Computed values

With GAM, we obtain for AlLuBr4Cl2 (C2, No. 5) (remark: doubtful: it includes the strain energy of another functional's geometry) an E_mix (ref. LuAlCl6 and LuAlBr6, both C2) of 2.679 meV per atom.